Calculated properties

When CaY2Au3 in #123 is calculated with HSE06 (remark: doubtful: it includes the strain energy of another functional's geometry), the formation energy per atom is -0.85 eV per atom.